Simulation summary

[r2SCAN meta-GGA] amorphous InGaZnO4 of low density (4.75 g/cm³), O atom (bonded to 1 In, 1 Ga and 1 Zn; 3.86 Å from the defect) at an O vacancy (charge +2; the missing O was bonded to 1 In and 2 Ga; nearest metals Ga at 1.9 Å, Ga at 2.0 Å, In at 2.4 Å, Ga at 3.3 Å and Ga at 3.5 Å) (remark: such values missed their lab check; a learned potential made the glass): ¹⁷O quadrupolar coupling constant C_Q = 4.12 MHz, electric-field-gradient (EFG) asymmetry η = 0.80